DFT results

With r2SCAN, we obtain for Pt$_{3}$Si in #127 an absorption of a small sphere in water (400 to 700 nm) of 12 μm²/μm³ and an absorption of a small sphere in water (700 to 1350 nm) of 3.2 μm²/μm³.
Calculations on PtIr$_{2}$Hf in #123 with r2SCAN yield an absorption of a small sphere in water (400 to 700 nm) of 8.2 μm²/μm³ and an absorption of a small sphere in water (700 to 1350 nm) of 4.6 μm²/μm³.
Calculations on Pd$_{6}$ScLa in #123 with r2SCAN yield an absorption of a small sphere in water (400 to 700 nm) of 9.3 μm²/μm³ and an absorption of a small sphere in water (700 to 1350 nm) of 4.1 μm²/μm³.
Calculations on TaTi$_{2}$B$_{4}$ in #71 with r2SCAN yield an absorption of a small sphere in water (400 to 700 nm) of 13 μm²/μm³ and an absorption of a small sphere in water (700 to 1350 nm) of 4.7 μm²/μm³.
Calculations on La4CuGe8 in Pmm2 with r2SCAN yield an absorption of a small sphere in water (400 to 700 nm) of 16 μm²/μm³ and an absorption of a small sphere in water (700 to 1350 nm) of 5.3 μm²/μm³.
With r2SCAN, we obtain for La3Cu9Ga2 in Immm an absorption of a small sphere in water (400 to 700 nm) of 20 μm²/μm³ and an absorption of a small sphere in water (700 to 1350 nm) of 4.3 μm²/μm³.
With r2SCAN, we obtain for Al$_{4}$MgLa$_{5}$ in #123 an absorption of a small sphere in water (400 to 700 nm) of 14 μm²/μm³ and an absorption of a small sphere in water (700 to 1350 nm) of 3.5 μm²/μm³.
Calculations on ZnPd$_{2}$NiSc$_{4}$ in #166 with r2SCAN yield an absorption of a small sphere in water (400 to 700 nm) of 26 μm²/μm³ and an absorption of a small sphere in water (700 to 1350 nm) of 8.7 μm²/μm³.